[PBE0-D3(BJ)//ωB97X-D3(BJ)] the gas-phase dissociation W(PF3)4 → W(PF3)3 + PF3 (remark: not checked against measurements): bond dissociation energy at 0 K = 1.90 eV
[CCSD(T)//ωB97X-D3(BJ)] gas-phase dissociation CuH(vtms) → CuH + SiMe3(vinyl), vtms: vinyltrimethylsilane (remark: not checked against measurements): bond dissociation energy at 0 K = 1.41 eV
[ωB97M-V//ωB97X-D3(BJ)] gas-phase dissociation MnCp(CO)(NCMe) → Mn(CO)(NCMe) + Cp, NCMe: acetonitrile (remark: not checked against measurements; a ground state's spin is unsure; spin-contaminated): bond dissociation energy at 0 K = 3.07 eV
[B2GP-PLYP-D3(BJ)//ωB97X-D3(BJ)] the gas-phase dissociation PtCpMe3 → PtMe3 + Cp (remark: not checked against measurements): bond dissociation energy at 0 K = 3.48 eV
[CCSD(T)//ωB97X-D3(BJ)] gas-phase dissociation Ga(SiMe3)Cl2 → Ga(SiMe3)Cl + Cl (remark: not checked against measurements): bond dissociation energy at 0 K = 4.35 eV
[PBE0-D3(BJ)//ωB97X-D3(BJ)] gas-phase dissociation MgCl(NEtMe) → MgCl + NEtMe (remark: not checked against measurements): bond dissociation energy at 0 K = 2.72 eV
[PBE0-D3(BJ)//ωB97X-D3(BJ)] gas-phase dissociation BMe3(OMe2) → BMe3 + Me2O (remark: not checked against measurements): bond dissociation energy at 0 K = 0.13 eV
[ωB97M-V//ωB97X-D3(BJ)] the gas-phase dissociation PtMe2(PMe3) → PtMe(PMe3) + CH3 (remark: not checked against measurements): bond dissociation energy at 0 K = 2.32 eV